Simulation summary

DFT (PBEsol) gives In2Au2Lu (I4/mmm) a formation enthalpy of -0.43 eV/atom.

DFT (PBEsol) gives V2NbC (Cmcm) a formation enthalpy of -0.42 eV/atom.

HSE06 hybrid DFT gives Ag2Ir2Ca3BaN2 (Fmmm) a formation enthalpy of -0.48 eV/atom.

AM05 gives Sc2Pt3Al (R-3m) a formation enthalpy of -1.12 eV/atom.

r2SCAN meta-GGA gives PbSrCs2Cl6 (Fm-3m) a formation enthalpy of -2.17 eV/atom.

r²SCAN+D4 gives InNaBa2 (Fm-3m) a formation enthalpy of -0.28 eV/atom.

r2SCAN meta-GGA gives ordered Hg0.75Zn0.25Te (Pm) a formation enthalpy of -0.27 eV/atom.

PET-MAD-S 1.6 (machine-learned potential) predicts that C3Si7 (Imm2) has a formation enthalpy of 0.44 eV/atom.

r2SCAN meta-GGA gives MgLi2GeSe4 (I-4) a formation enthalpy of -1.06 eV/atom.

r2SCAN meta-GGA gives Re5V3 (P4/mmm) a formation enthalpy of -0.29 eV/atom.

RPA@r²SCAN predicts that AgF2H (P6_3/mmc) has a formation enthalpy of -1.31 eV/atom.

HSE06 hybrid DFT gives GaInAlAsP2 (C222_1) a formation enthalpy of -0.49 eV/atom.